Computed values

According to HSE06, CdZnCa$_4$As$_4$ in Cm, monoclinic has a calculated band gap of 1.64 eV.